SrRu2Ge2 (No. 139) | r2SCAN | share of sunlight that a flat surface absorbs 53 % | plasmonic quality −ε1/ε2 at 633 nm 0.00 | reflectance at 633 nm 40 % | transmittance of daylight through a film 10 nm thick 34 % | contrast of the reflectance between polarisations at 633 nm 16 points | ratio of the second-greatest to the greatest of the three principal plasma energies 1